{"compound": "monoclinic Sc3AlN4", "space_group": "Pm, No. 6", "method": "PBE", "atomic volume [Å3/atom]": 13}